{"formula": "amorphous SiO2", "case": "one HCl molecule, at one cell's bottleneck, in a ring of 7 Si and 7 O atoms, centred 2.22 Å from the nearest atom of the undisturbed glass, closest contact H to O 2.04 Å", "xc": "transition-state theory on r2SCAN+rVV10", "remark": "not checked against measurements; a learned potential made the glass; may hold only below about 10^5 Pa; uncertain by an order of magnitude or more; a real film may be far more permeable", "log10 permeability coefficient (mol m⁻¹ s⁻¹ Pa⁻¹) for that cell at 25 °C, dilute gas": -39.1}